CuNiSnSe4 (Imma)
functional: r²SCAN
E_f: -0.34 eV per atom

tetragonal TiHf₃O₈ (I4̄2m, No. 121)
functional: WC
remark: doubtful: it includes the strain energy of another functional's geometry
E_f: -3.57 eV per atom

VRe7 (P4/mmm)
functional: r²SCAN
E_f: 0.06 eV per atom

monoclinic Bi₆Se₅ (C2/m, No. 12)
functional: GAM
E_f: -0.08 eV per atom